Computed values

crystal, case, theory, shortest Ru-Cu distance [Å], Bader charge of the Ru solute [e], "expansion normal to the boundary, relative to the clean one [Å]"
Ru solute at the Σ13(320)[001] symmetric tilt grain boundary of fcc Cu, "on Cu sites, solute coverage 4.34 atoms/nm²", r2SCAN meta-GGA, 2.65, -0.08, 0.01